{"formula": "PdAs2", "sg": "Pnnm, #58", "xc": "r²SCAN", "absorption cross section per particle volume (C_abs/V) for a small sphere immersed in water, 400 to 700 nm [μm²/μm³]": 10, "absorption cross section per particle volume (C_abs/V) for a small sphere immersed in water, 700 to 1350 nm [μm²/μm³]": 3.6}
{"formula": "Sr3ZnBi", "sg": "C2/m, #12", "xc": "r2SCAN+rVV10", "shear modulus G [GPa]": 11.7, "elastic modulus [GPa]": 30.3, "Poisson's ratio": 0.29, "density [g/cm3]": 4.74, "bulk modulus −V(∂P/∂V) [GPa]": 23.9, "universal anisotropy factor AU": 0.97}
{"formula": "HfSi", "sg": "Cmcm, #63", "xc": "r²SCAN", "electron occupation of the 5d subshell per hafnium atom": 3.3, "Hf 5d-band center vs. EF (occupied states) [eV]": -2.85, "electron occupation of the 3p subshell per silicon atom": 2.9, "Si 3p-band center vs. EF (occupied states) [eV]": -4.36}
{"formula": "MoPd3", "sg": "Pmmn, #59", "xc": "r²SCAN", "intraband plasma frequency [eV]": 4.34, "rms Fermi velocity ⟨v_F²⟩^(1/2) [×10⁵ m/s]": 4.02, "interconnect figure of merit ρλ [×10⁻¹⁶ Ω m²]": 11.1, "lowest Drude plasma frequency [eV]": 2.73, "ħω_p (max) [eV]": 6.31, "ρλ product along the best axis [×10⁻¹⁶ Ω m²]": 5.13}
{"formula": "ZnSbF6", "sg": "R-3, #148", "xc": "r²SCAN", "ε1 at 633 nm": 1.6, "imaginary permittivity ε″ at 633 nm": 0.06}
{"formula": "YHfGa3", "sg": "Cmcm, #63", "xc": "r²SCAN", "worst-axis resistivity scaling figure of merit ρ0 × λ [×10⁻¹⁶ Ω m²]": 55.9}
{"formula": "Cs2Rb3TlBr6", "sg": "C2/m, #12", "xc": "r2SCAN shifted to the HSE06 gap+SOC", "direct absorption onset at α = 1 μm⁻¹ [eV]": 4.47, "calculated absorption onset relative to the band gap [eV]": 0.01, "direct absorption onset at α = 10 μm⁻¹ [eV]": 4.69, "589 nm absorption coefficient due to k-conserving transitions [per μm]": 0.00, "theoretical maximum power conversion efficiency of a 0.5 μm thick solar cell from direct absorption [%]": 0.0}
{"formula": "Ba2GeS5", "sg": "Cm, #8", "xc": "r2SCAN+rVV10", "mean atoms-in-molecules (AIM) charge on Ba [e]": 1.52, "mean atoms-in-molecules (AIM) charge on Ge [e]": 1.32, "mean atoms-in-molecules (AIM) charge on S [e]": -0.87}
{"formula": "CoNi6Zn", "sg": "P4/mmm", "xc": "r²SCAN", "absorption cross section per particle volume (C_abs/V) for a small sphere immersed in water, 400 to 700 nm [μm²/μm³]": 14, "absorption cross section per particle volume (C_abs/V) for a small sphere immersed in water, 700 to 1350 nm [μm²/μm³]": 3.1}
{"formula": "LaZn5", "sg": "Cmmm, #65", "xc": "r²SCAN", "spectral width of the hyperbolic regime [eV]": 0.00, "average interband contribution to Im(ε) in the 800–2500 nm range": 60}
{"formula": "NaSbSe2", "sg": "C2/c, #15", "xc": "HSE", "calculated band-gap energy [eV]": 0.84, "observed": "NaSbSe2 (Fm-3m): band gap = 1.3 eV (298 K, approximate)"}
{"formula": "MnCo5Ga4", "sg": "P4/mmm, #123", "xc": "r²SCAN", "Js [T]": 0.48, "degree of spin polarisation at the Fermi energy [%]": 11}